Computed values

compound; symmetry; system; functional; result; expt.
Co₂FeAl (331); Fm3̄m; -; DFT-r2SCAN; electron work function 4.49 eV; -
Ge₂MoO₇; P2₁/c; -; r2SCAN+rVV10; volume 10.1 Å³/atom; -
Na2IrO4; Pbca; (001) surface; DFT-r2SCAN; specific surface energy 0.41 J m⁻²; -
Nb₂Cu₂B; C2/c; -; DFT-r2SCAN; volume 13.0 Å³/atom; -
nickel ferrite; I2₁2₁2₁; -; r2SCAN+U; magnetization M 0.00 Bohr magnetons per atom; NiFe2O4 (inverse spinel, Fd-3m): saturation moment per atom 0.329 μB (extrapolated to 0 K)
TaMoO; P63/mmc; -; DFT-r2SCAN; volume 15.9 Å³/atom; -
Sr₄Y₂(Se₂)(P₂Se₆)Se₄; P1̄; -; DFT-r2SCAN; volume 31.1 Å³/atom; -
MgNb₂Si; Fmm2; -; DFT-r2SCAN; formation energy -0.38 eV per atom; -